Simulation summary

formula; space group; functional; result
YNiSn2; Immm, orthorhombic; r2SCAN; "plasma frequency 3.77 eV; rms Fermi velocity 5.41 ×10⁵ m/s; resistivity times mean free path 20.0 ×10⁻¹⁶ Ω m²; lowest plasma frequency 2.75 eV; highest plasma frequency 4.21 eV; resistivity times mean free path along best axis 16.1 ×10⁻¹⁶ Ω m²"
La5Mg4In; P4/mmm, tetragonal; r2SCAN; "plasma frequency 2.58 eV; rms Fermi velocity 2.75 ×10⁵ m/s; resistivity times mean free path 23.7 ×10⁻¹⁶ Ω m²; lowest plasma frequency 1.72 eV; highest plasma frequency 2.92 eV; resistivity times mean free path along best axis 18.4 ×10⁻¹⁶ Ω m²"
Nb2BAs; P63/mmc; r2SCAN; "plasma frequency 3.12 eV; rms Fermi velocity 4.31 ×10⁵ m/s; resistivity times mean free path 23.5 ×10⁻¹⁶ Ω m²; lowest plasma frequency 2.65 eV; highest plasma frequency 3.90 eV; resistivity times mean free path along best axis 17.2 ×10⁻¹⁶ Ω m²"
ordered Zr2In0.5Al0.5N; P-6m2, hexagonal; r2SCAN; "plasma frequency 3.62 eV; rms Fermi velocity 4.92 ×10⁵ m/s; resistivity times mean free path 19.7 ×10⁻¹⁶ Ω m²; lowest plasma frequency 2.60 eV; highest plasma frequency 4.03 eV; resistivity times mean free path along best axis 16.5 ×10⁻¹⁶ Ω m²"
Ta5Al3; C2/m, monoclinic; r2SCAN; "plasma frequency 2.67 eV; rms Fermi velocity 2.93 ×10⁵ m/s; resistivity times mean free path 22.1 ×10⁻¹⁶ Ω m²; lowest plasma frequency 2.16 eV; highest plasma frequency 3.46 eV; resistivity times mean free path along best axis 14.9 ×10⁻¹⁶ Ω m²"
K3SrAc2O6; C2/m, monoclinic; r2SCAN; "plasma frequency 0.66 eV; rms Fermi velocity 0.86 ×10⁵ m/s; resistivity times mean free path 108 ×10⁻¹⁶ Ω m²; lowest plasma frequency 0.35 eV; highest plasma frequency 1.03 eV; resistivity times mean free path along best axis 49.7 ×10⁻¹⁶ Ω m²"
ScPd6Ga2; C2/m, monoclinic; r2SCAN; "plasma frequency 4.82 eV; rms Fermi velocity 5.99 ×10⁵ m/s; resistivity times mean free path 13.3 ×10⁻¹⁶ Ω m²; lowest plasma frequency 4.15 eV; highest plasma frequency 5.23 eV; resistivity times mean free path along best axis 11.4 ×10⁻¹⁶ Ω m²"
CoZn; Pmma, orthorhombic; r2SCAN; "plasma frequency 3.63 eV; rms Fermi velocity 2.95 ×10⁵ m/s; resistivity times mean free path 12.8 ×10⁻¹⁶ Ω m²; lowest plasma frequency 3.30 eV; highest plasma frequency 4.08 eV; resistivity times mean free path along best axis 10.3 ×10⁻¹⁶ Ω m²"
LaMnRuGe2; I-4m2; r2SCAN; "plasma frequency 3.24 eV; rms Fermi velocity 4.90 ×10⁵ m/s; resistivity times mean free path 23.5 ×10⁻¹⁶ Ω m²; lowest plasma frequency 2.99 eV; highest plasma frequency 3.69 eV; resistivity times mean free path along best axis 18.2 ×10⁻¹⁶ Ω m²"
TiFeRh2; P4/mmm, tetragonal; r2SCAN; "plasma frequency 3.97 eV; rms Fermi velocity 3.21 ×10⁵ m/s; resistivity times mean free path 11.6 ×10⁻¹⁶ Ω m²; lowest plasma frequency 3.30 eV; highest plasma frequency 5.06 eV; resistivity times mean free path along best axis 8.23 ×10⁻¹⁶ Ω m²"
Sc2Mg; P-3m1, trigonal; r2SCAN; "plasma frequency 3.25 eV; rms Fermi velocity 4.21 ×10⁵ m/s; resistivity times mean free path 20.4 ×10⁻¹⁶ Ω m²; lowest plasma frequency 2.78 eV; highest plasma frequency 3.47 eV; resistivity times mean free path along best axis 17.5 ×10⁻¹⁶ Ω m²"
Ti3Ta3Sb2; R32, rhombohedral; r2SCAN; "plasma frequency 3.48 eV; rms Fermi velocity 2.79 ×10⁵ m/s; resistivity times mean free path 12.1 ×10⁻¹⁶ Ω m²; lowest plasma frequency 3.45 eV; highest plasma frequency 3.55 eV; resistivity times mean free path along best axis 11.6 ×10⁻¹⁶ Ω m²"
TaFe4In; F-43m; r2SCAN; "plasma frequency 2.16 eV; rms Fermi velocity 2.72 ×10⁵ m/s; resistivity times mean free path 31.6 ×10⁻¹⁶ Ω m²; spin polarisation of current 57 %"
Mn6Ge2N; P-4m2, tetragonal; r2SCAN; "plasma frequency 2.19 eV; rms Fermi velocity 2.27 ×10⁵ m/s; resistivity times mean free path 27.1 ×10⁻¹⁶ Ω m²; lowest plasma frequency 0.99 eV; highest plasma frequency 2.59 eV; resistivity times mean free path along best axis 19.8 ×10⁻¹⁶ Ω m²"
Sr2La4P3O2; I4/mmm, tetragonal; r2SCAN+rVV10; "plasma frequency 2.52 eV; rms Fermi velocity 5.34 ×10⁵ m/s; resistivity times mean free path 46.1 ×10⁻¹⁶ Ω m²; lowest plasma frequency 0.26 eV; highest plasma frequency 3.07 eV; resistivity times mean free path along best axis 30.9 ×10⁻¹⁶ Ω m²"
ScRh5Al4; P4/mmm, tetragonal; r2SCAN; "plasma frequency 3.88 eV; rms Fermi velocity 5.38 ×10⁵ m/s; resistivity times mean free path 20.2 ×10⁻¹⁶ Ω m²; lowest plasma frequency 3.68 eV; highest plasma frequency 3.97 eV; resistivity times mean free path along best axis 19.3 ×10⁻¹⁶ Ω m²"